DFT results

Formula  Space group  System  Method  Remark  Result
monoclinic HfO2  P21/c  N on O's site, on the 4e site with 3 Hf + 1 O neighbours at a mean 2.19 Å  DD-RSH-CAM  -  d<sub>NN</sub>(N–O) at q = +2 1.38 Å; nitrogen displacement from the lattice site in the +2 charge state 0.66 Å; d<sub>NN</sub>(N–O) at q = +1 1.50 Å; nitrogen displacement from the lattice site in the +1 charge state 0.54 Å; d<sub>NN</sub>(N–Hf) at q = 0 2.11 Å; nitrogen displacement from the lattice site in the 0 charge state 0.05 Å
ordered PbZr<sub>0.5</sub>Ti<sub>0.5</sub>O<sub>3</sub>  R3m, #160  interstitial nitrogen atom  DD-RSH-CAM  -  d<sub>NN</sub>(N–O) at q = +3 1.24 Å; d<sub>NN</sub>(N–O) at q = 0 1.32 Å; d<sub>NN</sub>(N–O) at q = -1 1.43 Å
tetragonal perovskite BaTiO<sub>3</sub>  -  interstitial nitrogen atom  HSE06  the perfect host is probably unstable at 0 K  d<sub>NN</sub>(N–O) at q = +3 1.24 Å; d<sub>NN</sub>(N–O) at q = +2 1.34 Å; d<sub>NN</sub>(N–O) at q = 0 1.29 Å; d<sub>NN</sub>(N–O) at q = -1 1.39 Å
hexagonal La<sub>2</sub>O<sub>3</sub>  -  substitutional nitrogen impurity at the oxygen site, 1a site, nearest neighbours 6 La + 6 O, d<sub>avg</sub> = 2.94 Å  HSE06  this charge state isn't settled  d<sub>NN</sub>(N–O) at q = +3 1.25 Å; nitrogen displacement from the lattice site in the +3 charge state 0.26 Å; d<sub>NN</sub>(N–O) at q = +2 1.37 Å; nitrogen displacement from the lattice site in the +2 charge state 0.15 Å; d<sub>NN</sub>(N–La) at q = 0 2.77 Å; nitrogen displacement from the lattice site in the 0 charge state 0.00 Å
ordered Hf<sub>0.5</sub>Zr<sub>0.5</sub>O<sub>2</sub>  P2<sub>1</sub>, #4  substitutional nitrogen impurity at the oxygen site, ordered alloy, 2a site coordinated by 2 Zr, 1 Hf and 1 O at an average distance of 2.21 Å  HSE06  -  d<sub>NN</sub>(N–O) at q = +2 1.38 Å; nitrogen displacement from the lattice site in the +2 charge state 1.01 Å; d<sub>NN</sub>(N–O) at q = +1 1.52 Å; nitrogen displacement from the lattice site in the +1 charge state 0.40 Å; d<sub>NN</sub>(N–Zr) at q = 0 2.11 Å; nitrogen displacement from the lattice site in the 0 charge state 0.03 Å
B-Ta2O5  C2/c  N on O's site, on the 8f site with 2 Ta neighbours at a mean 1.92 Å  DD-RSH-CAM  this charge state isn't settled  d<sub>NN</sub>(N–O) at q = +5 1.19 Å; nitrogen displacement from the lattice site in the +5 charge state 1.82 Å; d<sub>NN</sub>(N–Ta) at q = -1 1.81 Å; nitrogen displacement from the lattice site in the -1 charge state 0.09 Å
alpha-quartz GeO<sub>2</sub>  P3<sub>1</sub>21, #152  interstitial nitrogen atom  HSE06  this charge state isn't settled  d<sub>NN</sub>(N–O) at q = +3 1.18 Å; d<sub>NN</sub>(N–O) at q = +2 1.12 Å; d<sub>NN</sub>(N–O) at q = +1 1.17 Å; d<sub>NN</sub>(N–O) at q = 0 1.26 Å; d<sub>NN</sub>(N–O) at q = -1 1.42 Å
wurtzite BeO  -  interstitial nitrogen atom  HSE06  this charge state isn't settled  d<sub>NN</sub>(N–O) at q = +2 1.13 Å; d<sub>NN</sub>(N–O) at q = +1 1.22 Å; d<sub>NN</sub>(N–O) at q = 0 1.31 Å; d<sub>NN</sub>(N–O) at q = -1 1.38 Å; d<sub>NN</sub>(N–Be) at q = -3 1.65 Å